DFT-r2SCAN gives ZrS2 (P21/c) an average distance from S to its 3 nearest neighbors of 2.610 Å.

DFT-PBE gives a neutral Zn monovacancy ($\mathrm{V_{Zn}}$) in Fe2 Hf1 O6 Zn1 (R3, No. 146) (40-atom simulation cell) an average displacement of first-nearest-neighbor atoms away from the defect site of 0.131 Å and a greatest distance moved by any host atom of 0.254 Å.

DFT-PBE gives Au5 Pt6 Zn1 (P$\bar{6}$m2, No. 187) a D(E) averaged from about 0.4 eV below to about 0.4 eV above E$_F$ of 0.521 states/eV per atom.

DFT-PBEsol gives the (111) surface of Ca2Si (Fm-3m) (4.1 Å film) an ionization potential of 2.79 eV.

rev-vdW-DF2 predicts that a sheet of Fe2SeTe (P4mm) (4 layers) has a D(E) averaged from about 0.2 eV below to about 0.2 eV above E$_F$ of 0.744 states/eV per atom, a spin polarisation near the Fermi level of -0.16 % and a largest local spin magnetic moment μ$_{spin}$ of 1.777 μB.

DFT-PBE predicts that the (001) surface of Co (Fm-3m) (15.8 Å film) has a specific surface energy of 2.53 J/m². As measured, Co (Fm-3m) has a mean surface energy of 1.95 J/m² (solid-vapour, near melting point).

DFT-PBE predicts that a neutral La-on-Sr antisite defect ($\mathrm{La_{Sr}}$) in La1 O6 Ru1 Sr2 (R$\bar{3}$, No. 148) (30-atom simulation cell) (remark: not the ground state) has a net magnetic moment of the simulation cell (spin only) of 8 μB and a largest local spin magnetic moment μ$_{spin}$ of 1.781 μB.

DFT-PBEsol predicts that substitutional N on the S site ($\mathrm{N_{S}}$) (site 1 of 4) in Mg1 S4 Te2 Zn5 (P3m1, No. 156) (dopant: N, 25%) has a cell parameter a of 3.958 Å, a cell parameter along the c axis of 19.91 Å, an average nearest-neighbor distance at the 4-coordinate dopant site of 2.319 Å and a per-atom volume change ΔV/V$_0$ of -4.251 %.

DFT-r2SCAN gives ordered Ge$_{0.75}$Sn$_{0.25}$ (P3m1, No. 156) a D(E) averaged from about 0.2 eV below to about 0.2 eV above E$_F$ of 0.046 states/eV per atom.

PET-OMAD-S (machine-learned potential) predicts that ordered In$_{0.1}$Ga$_{0.5}$Al$_{0.4}$Sb (Pm, No. 6) has a formation energy per atom of -0.11 eV atom⁻¹.

DFT-PBEsol predicts that substitutional Se on the Te site ($\mathrm{Se_{Te}}$) in a sheet of Hf1 Si1 Te1 (in-plane ε$_{xx}$ = ε$_{yy}$ = +0.5%, 1/8 substitution) (remark: doubtful) has a D(E) averaged from about 0.4 eV below to about 0.4 eV above E$_F$ of 0.266 states/eV per atom.

SevenNet-0 (machine-learned potential) gives MgZn2-type BaMg$_2$ (10$\bar{1}$0) (film thickness 5.7 Å) a specific surface energy of 0.22 J/m².

DFT-PBE gives the (010) surface of NbVP2 (Imm2) (6.6 Å film) a vacuum work function of 4.27 eV.

DFT-PBEsol predicts that S2 Sn1 (Fd$\bar{3}$m, No. 227) has a formation energy per atom of -0.43 eV atom⁻¹. Experiment gives S2 Sn1 (P-3m1) a formation enthalpy of -40 kcal/mol, or -0.578 eV/atom (298 K).

DFT-PBEsol gives Ir4 Pt1 (110) (I4/m, No. 87) (film thickness 4.3 Å) a vacuum work function of 5.26 eV.

MACE-MPA-0 (machine-learned potential) gives MgZnSiO4 (Imma) a cell volume per atom of 9.9 Å³/atom.

MACE-MPA-0 (machine-learned potential) predicts that ordered Sn$_{0.0625}$Si$_{0.4375}$Ge$_{0.5}$ (F$\bar{4}$3m, No. 216) has a cell volume per atom of 22.5 Å³/atom.

DFT (LDA) gives rock-salt NbC (001) (film thickness 4.4 Å) a D(E) averaged from about 0.2 eV below to about 0.2 eV above E$_F$ of 0.377 states/eV per atom.

PW91 gives B20 RhSn (001) (film thickness 10.2 Å) (remark: doubtful: it includes the strain energy of another functional's geometry) a specific surface energy of 0.87 J/m².

DFT-PBEsol gives a neutral N monovacancy ($\mathrm{V_{N}}$) (next to 4 Hf and 2 Ti) in Hf1 N3 Ti2 (I4/mmm, No. 139) (30-atom simulation cell) a D(E) averaged from about 0.4 eV below to about 0.4 eV above E$_F$ of 0.393 states/eV per atom.

rSCAN gives 312 MAX phase Ti$_3$C$_2$Ge a D(E) averaged from about 0.4 eV below to about 0.4 eV above E$_F$ of 0.299 states/eV per atom.

DFT-r2SCAN gives ordered Mg$_{0.25}$Zn$_{0.75}$Ge$_{0.5}$Si$_{0.5}$N$_2$ (P1, No. 1) a cell volume per atom of 10.9 Å³/atom.

PET-OMat-S (machine-learned potential) predicts that Al3 N7 Sc4 (R$\bar{3}$m, No. 166) has a bulk modulus B$_0$ of 215 GPa.

DFT-PBE predicts that Al2 As1 Ga1 P2 (010) (Imm2, No. 44) (film thickness 5.9 Å) has a theoretical direct gap E$_g$,dir of 0.779 eV.

PBE+D3 gives Mg3 P2 (111) (Pn$\bar{3}$m, No. 224) (film thickness 7.0 Å) (remark: doubtful: it includes the strain energy of another functional's geometry) a specific surface energy of 0.64 J/m².

DFT-PBE gives substitutional In on the Sn site ($\mathrm{In_{Sn}}$) (site 1 of 2) in C1 Ge5 Si4 Sn2 (P1, No. 1) (1 in every 4 substituted) a ΔE$_{sub}$ of 0.05 eV.

DFT-PBEsol gives substitutional Ag on the Zn site ($\mathrm{Ag_{Zn}}$) (site 4 of 4) in Mg1 O3 Zn2 (P3m1, No. 156) (1 in every 12 substituted) (remark: doubtful) a net magnetic moment of the simulation cell (spin only) of 0.084 μB and a largest local spin magnetic moment μ$_{spin}$ of 0.023 μB.

GFN1-xTB (tight binding) gives Si3C (Imm2) a D(E) averaged from about 0.4 eV below to about 0.4 eV above E$_F$ of 0.144 states/eV per atom.

DFT-PBE predicts that Ge1 Mg2 Se3 (11$\bar{2}$0) (P$\bar{3}$m1, No. 164) (film thickness 5.9 Å) has a specific surface energy of 0.68 J/m².

DFT-PBEsol predicts that substitutional O on the N site ($\mathrm{O_{N}}$) (next to 3 Ti and 3 W) in N4 Ta1 Ti2 W1 (P3m1, No. 156) (1 in every 16 substituted) has a cell parameter a of 2.876 Å, a cell parameter along the c axis of 11.11 Å, an average nearest-neighbor distance at the 6-coordinate dopant site of 2.195 Å and a per-atom volume change ΔV/V$_0$ of 0.185 %.

rev-vdW-DF2 predicts that substitutional Br on the S site ($\mathrm{Br_{S}}$) in ordered WS$_{0.5}$Se$_{0.5}$Te (P3m1, No. 156) (1 in every 4 substituted) has a theoretical widest gap in the density of states around E$_F$ of 0.421 eV and a theoretical highest occupied to lowest unoccupied eigenvalue gap of 0.000 eV.

DFT-PBE gives a nanosheet of ordered Sr$_{0.5}$Ca$_{0.5}$CdBr$_4$ an alloy formation energy referenced to the corresponding CaCdBr$_4$ and SrCdBr$_4$ sheets of 0.636 meV atom⁻¹.